Computed values

Ta2Co3Cu intermetallic (R-3m) by HSE06 (remark: doubtful: a missing or small moment may come from starting with too little spin, or none) -> formation energy per atom 0.31 eV per atom
CS14 (R-3m), at a pressure of 0.5 GPa by r²SCAN+D3(BJ) -> electron band mass 0.55 m₀
Ge4SiC5 (R3m), at a pressure of 2 GPa by r²SCAN+rVV10 -> electronic DOS in a window of about ±0.2 eV centered on the Fermi energy 0.150 states/eV per atom
Ti5Pt4Al (P4/mmm) by HSE06 -> min. optical phonon freq. at Γ (imag. as negative) 52.35 cm⁻¹
PbAs2S4 (R-3m) by DD-RSH-CAM -> calculated VBM–CBM gap 1.24 eV
YMnPtP2 (yttrium manganese platinum phosphide) (I-4m2) by MACE-MPA-0 (machine-learned potential) -> bulk modulus B_0 130 GPa
MgHg6Te7 (magnesium mercury telluride) (R3m) by PET-OMAD-S (machine-learned potential) -> formation energy per atom -0.23 eV per atom
C13H10N4Se5 (C2) by HLE16 (remark: doubtful: the cells may differ in a second way, such as a distortion that only some of them made, so their differences needn't come from the stated change) -> directionally averaged hole effective mass (harmonic mean) 1.492 m₀